Crystal, Symmetry, Theory, Mean electron effective mass [electron masses]
SrGa2UBr8, P2/m, r²SCAN+U, 30.00
Ag3PtF7, Cm, r2SCAN, 0.65
C14H20MnN2O10, P-1, r²SCAN+rVV10, 3.40
CsTl2AgBr4, "Cmcm, #63", r²SCAN+rVV10, 0.77
C18H18N2O, "P-1, #2", r²SCAN+rVV10, 4.60
Na2Bi2PaSe6, "C2/m, #12", r²SCAN+rVV10, 1.10
CsRbIn2Br8, "I-4, #82", r²SCAN+rVV10, 0.55
CoPO4 (cobalt(III) phosphate), "Pca2_1, #29", r²SCAN+U, 10.00
Au4BrCl3, "Cmm2, #35", r²SCAN+rVV10, 1.10
C4H8N10O6, "P2_1/c, #14", r²SCAN+rVV10, 14.00
AcBrClF, "R3m, #160", r²SCAN+rVV10, 0.83
K2PaS3, "C2/m, #12", r²SCAN+rVV10, 7.00
cryolite-type Na3CuF6, -, r2SCAN, 18.00
RbLiCoO3, "Cmcm, #63", r²SCAN+U, 1.50
chiolite (Na5Al3F14), -, r2SCAN, 0.57
ThHfFe2H6, "R-3m, #166", r2SCAN, 2.20